DFT results

compound  space group  case  method  remark  result  measured
Fe2NiO3  -  (001) film, about 13 Å thick  PBE  -  workfunction 3.9 eV  -
polar orthorhombic ZrO<sub>2</sub>  -  (100) surface, slab thickness = 7.9 Å  rSCAN  doubtful: it includes the strain energy of another functional's geometry  surface energy σ 1.4 J/m^2  ZrO2 (monoclinic, P21/c): mean surface energy 2.9 J/m² (surface enthalpy, hydrated surface, averaged over facets, calorimetry on nanoparticles)
L10 CoPt  P4/mmm, No. 123  (110) surface, slab thickness = 11.3 Å  CHGNet 0.3.0 (machine-learned potential)  -  surface energy σ 1.3 J/m^2  -
alpha-cristobalite SiO2  P41212  neutral O vacancy, 24-atom cell  PBE0@PBE  -  calculated largest energy gap near the Fermi level 7.792 eV; calculated energy gap between occupied and unoccupied states 7.792 eV  undoped SiO2 (quartz, P3121): band gap 9.0 eV (approximate)
zinc-blende InP  F-43m  (110) surface, 8.4 Å film  GLLB-SC  -  calculated band-gap energy 2.3 eV  bulk InP (F-43m): band gap 1.34 eV (298 K)
orthorhombic Mn2YGeC(100)  Cmcm  5.6 Å thick film  PBEsol  -  net magnetization 0.7 Bohr magnetons per atom  -
CuPt-ordered In<sub>0.5</sub>Ga<sub>0.5</sub>P  -  (11-20) surface, slab thickness = 4.1 Å  PW91  -  EA 3.5 eV  -
trigonal Ga<sub>2</sub>CO  P3m1, No. 156  (11-20) surface, slab thickness = 5.0 Å  BLYP  doubtful  density of electronic states g(E) within roughly 0.2 eV on either side of the Fermi level 0.173 states/eV per atom  -
ScGaAl2N4  Pm  -  HSEsol  -  calculated band-gap energy 4.5 eV  -
hexagonal Ni<sub>4</sub>InSb  P-6m2, No. 187  -  vdW-DF-cx  doubtful: it includes the strain energy of another functional's geometry  formation enthalpy 0.0 eV atom⁻¹  -
trigonal BeZnSe<sub>2</sub>  P3m1, No. 156  -  RPBE  -  calculated minimum direct energy gap 2.242 eV  -
trigonal ordered Si<sub>0.5</sub>Ge<sub>0.25</sub>Sn<sub>0.25</sub>  P3m1, No. 156  (11-20) surface, H-capped slab of thickness 4.1 Å  r2SCAN  -  valence band maximum below the vacuum level 5.6 eV  -
monoclinic ordered PdGe<sub>0.5</sub>Si<sub>0.5</sub>  P2<sub>1</sub>, No. 4  (100) surface, slab thickness = 9.9 Å  RPBE  -  workfunction 4.4 eV  -
L10 PdAu  -  (110) surface, slab thickness = 6.0 Å  PBE+SOC  -  density of electronic states g(E) within roughly 0.2 eV on either side of the Fermi level 1.113 states/eV per atom  -
hexagonal ordered Ta<sub>0.8</sub>Nb<sub>0.2</sub>N  P-6m2, No. 187  -  r²SCAN+SOC  -  density of electronic states g(E) within roughly 0.4 eV on either side of the Fermi level 0.045 states/eV per atom  -
cubic ordered CdTe<sub>0.25</sub>Se<sub>0.75</sub>  P-43m, No. 215  -  PBE  -  cell volume per atom 31 Å^3/atom  -